Calculated properties

## Mn$_{3}$P$_{4}$Ru$_{3}$Zn (P$\bar{6}$m2), As$_{P}$ center (9-fold site), 1 in 12
r2SCAN results
density of electronic states g(E) within roughly 0.4 eV on either side of the Fermi level: 0.442 states/eV per atom
spin polarisation near the Fermi level: -10.01 %
net spin magnetization integrated over the cell: 28.21 μB
maximum spin magnetic moment on a single atom: 3.239 μB